DFT results

## In2GaP2Sb (space group P3m1, No. 156)
r2SCAN+D3(BJ) results
calculated band gap: 0.43 eV

## Zr5AlSiC3 (space group R3m, No. 160)
PBEsol results
formation energy: -0.83 eV/atom

## Li9Ge4 (space group P63/mmc, No. 194)
PBE results
bulk modulus: 34 GPa

## Ti3Pb (space group P63/mmc, No. 194), +3.6% biaxial strain in (0001), no Poisson relaxation
SevenNet-0 (machine-learned potential) results
energy relative to the unstrained cell: 27.52 meV/atom
mean in-plane stress, positive in tension: 5.820 GPa

## MnFeAuAl (space group F-43m, No. 216)
MACE-MPA-0 (machine-learned potential) results
shear modulus (Hill average): 42.67 GPa
Young's modulus (Hill average): 116.8 GPa
elastic constant C11: 167.5 GPa
elastic constant C12: 138.9 GPa
elastic constant C44: 85.04 GPa
Poisson's ratio (Hill average): 0.369

## AgCo2Sn (space group F-43m, No. 216)
RPBE results
formation energy: 0.36 eV/atom

## hcp iridium, under biaxial strain of -3% in the (11-20) plane
MEAM (force field) results
energy relative to the unstrained cell: 63.06 meV/atom
mean in-plane stress, positive in tension: -23.40 GPa

## TaW2 (space group I4/mmm, No. 139)
PBEsol results
density of states within about 0.2 eV of the Fermi level: 0.385 states/eV per atom
mean Fermi velocity: 7.713 10⁵ m/s

## FeB-type titanium monosilicide, uniaxial strain ∥ [001]: +2%
WC results
density of states within about 0.2 eV of the Fermi level: 0.334 states/eV per atom

## CdZnO2 (space group P-4m2), +1.5% uniaxial strain along [100]
r2SCAN+rVV10 results
volume: 13.9 Å³/atom

## CaSrTi2O6 (space group Pmm2, No. 25), under biaxial strain of -1.5% in the (001) plane
PBE results
lattice constant a: 3.820 Å
lattice constant b: 7.639 Å
lattice constant c: 4.276 Å
density: 4.251 g/cm³
mean distance to the nearest neighbour: 1.990 Å
shortest distance from O to its first shell of neighbours: 1.789 Å

## WMoSe4 (space group P-6m2, No. 187), under biaxial strain of +2% in the (0001) plane
rev-vdW-DF2 results
mean electron effective mass: 0.75 m_e

## HfMoN2 (space group P-3m1, No. 164)
PBE results
density: 11.39 g/cm³
mean distance to the nearest neighbour: 2.229 Å
lattice constant a: 2.962 Å
lattice constant c: 5.805 Å
mean distance from the Hf site to its 6 nearest neighbours: 2.271 Å

## Hg3Bi2 (space group P-3m1, No. 164)
r2SCAN results
remark: doubtful: it includes the strain energy of another functional's geometry
formation energy: 0.15 eV/atom

## Fe2Co2PdPtMnNi (space group R3m, No. 160)
PBE results
volume: 13.0 Å³/atom

## LiCH3S3 (space group Pna21, No. 33)
r2SCAN+D3(BJ) results
formation energy: -0.30 eV/atom

## Sr2TiSnO6 (space group P4/mbm, No. 127)
rSCAN results
remark: doubtful: it includes the strain energy of another functional's geometry
formation energy: -3.01 eV/atom

## Y2O3 (yttrium sesquioxide) (space group P21/m, No. 11), under biaxial strain of +0.75% in the (010) plane
PBE0@PBE results
calculated band gap: 5.31 eV
observed: unstrained Y2O3 (Ia-3): band gap 5.6 eV (approximate)

## TaW2N3 (space group Amm2), -1.5% biaxial strain in the (100) plane
PBEsol results
lattice constant a: 2.900 Å
lattice constant b: 2.830 Å
lattice constant c: 14.71 Å
density: 16.25 g/cm³
mean distance to the nearest neighbour: 2.180 Å
shortest distance from Ta to its first shell of neighbours: 2.191 Å

## Pd (space group Fm-3m)
PBEsol results
elastic constant C44: 77.16 GPa
Poisson's ratio (Hill average): 0.379
longitudinal speed of sound in a polycrystal: 4.777 km/s
transverse speed of sound in a polycrystal: 2.108 km/s
elastic Debye temperature: 290.2 K
observed: C44 71.2 GPa (fcc, 0 K), Poisson's ratio 0.385 (fcc), longitudinal speed of sound 4.57 km/s (ultrasonic), transverse speed of sound 1900 m/s, or 1.9 km/s (fcc), Debye temperature 275 K (fcc, calorimetric, approximate)

## HfZrN2 (space group P4/mmm, No. 123), in the unit cell of HfTiN2
MACE-MPA-0 (machine-learned potential) results
elastic constant C44: 121.8 GPa
Poisson's ratio (Hill average): 0.325
longitudinal speed of sound in a polycrystal: 7.664 km/s
transverse speed of sound in a polycrystal: 3.906 km/s
elastic Debye temperature: 590.2 K

## AuTe2I (space group Pmma)
PW91 results
remark: doubtful
density of states within about 0.2 eV of the Fermi level: 0.116 states/eV per atom

## SnCdO2 (space group P4mm, No. 99), in the unit cell of SnZnO2
HSE06@PBE results
calculated band gap: 0.98 eV

## Na4SSe (space group Amm2, No. 38)
PBE results
mean electron effective mass: 0.20 m_e